We ran r2SCAN on HSE06 geometries on the F_N–Fe_Ga complex in hexagonal gallium nitride (charge +1, spin 2, about Cs symmetry, nucleus: Ga with 4 N at 1.94 to 1.96 Å, 2.88 Å from the atom with the most spin, mean of 2 alike) and found that its e²qQ/h for ⁶⁹Ga is 3.19 MHz and its local spin population from Voronoi analysis is 0.001 electrons.